Calculated properties

## tetragonal ordered Ba0.5Ca0.5Te2 (P4/nbm)
PET-MAD-S 1.6 (machine-learned potential) results
volume: 35.3 Å³/atom